DFT results

With r2SCAN+rVV10, we obtain for tetragonal Al₂Ca₃O₆ (I4/mmm, No. 139) a net moment of 0.00 μB/atom.

Calculations on K4NaGaV4O14 (P-4) with r2SCAN+U yield an energy of formation of -2.39 eV/atom.

Calculations on 3R-FeAgO₂ with r2SCAN+U yield a net moment of 0.00 μB/atom.

Calculations on rhombohedral AlSiCN (R3m, No. 160) (temperature: 300, grain: 2) with DFT (r2SCAN) yield a lattice thermal conductivity along c at 300 K by the Boltzmann equation in r2SCAN of 220.37 W/(m K).

Calculations on MgIn2SnO6 (R3) with HSEsol yield an energy of formation of -1.95 eV/atom.

With DFT (r2SCAN), we obtain for tetragonal Al₂Pd₂Ba (I4/mmm, No. 139) a net moment of 0.00 μB/atom.

Calculations on orthorhombic Th₂Te₃ (Pnma, No. 62) with r2SCAN+rVV10 yield a density of 8.85 g/cm³, an energy above competing phases of 7 meV/atom, a cohesive energy of 5.45 eV/atom and a states at Fermi level of 0.48 per eV per atom.

With r2SCAN+U, we obtain for rhombohedral WNi₃O₆ (R3, No. 146) a net moment of 0.00 μB/atom.

Calculations on orthorhombic CuGdO₃ (Pbcm, No. 57) with HSE06, on the structure from r2SCAN yield an electronic permittivity in HSE06 of 5.37.

Calculations on tetragonal SnCd₅Li₆Sb₄ (I-4, No. 82) (gap: HSE06, wavelength: 365, period: 100, width: 30, height: 150) with r2SCAN with the gap of HSE06, with independent particles yield a film's refractive index n at 365 nm of 3.91 and a film's extinction coefficient k at 365 nm of 2.51.

Calculations on tetragonal GaGe₂Si₄As (I-4, No. 82) with DFT (r2SCAN) yield a volume of 21.4 Å³/atom.

With Boltzmann equation in PET-MAD, on a structure that the potential relaxed and DFT didn't, we obtain for cubic InSb (F-43m, No. 216) (temperature: 300) a mean lattice thermal conductivity at 300 K by the Boltzmann equation in a learned potential of 16.64 W/(m K), a lattice thermal conductivity in its best direction at 300 K by the Boltzmann equation in a learned potential of 16.64 W/(m K), a lattice thermal conductivity in its worst direction at 300 K by the Boltzmann equation in a learned potential of 16.64 W/(m K), a ratio of the best direction's lattice thermal conductivity to the worst's at 300 K by the Boltzmann equation in a learned potential of 1.00, a mean lattice thermal conductivity with one isotope of each element at 300 K by the Boltzmann equation in a learned potential of 16.74 W/(m K) and a mean width of the phonons, as a share of their frequency, at 300 K by the Boltzmann equation in a learned potential of 0.97 %. When it is measured, the thermal conductivity is 17 W/(m K) (zincblende, 298 K).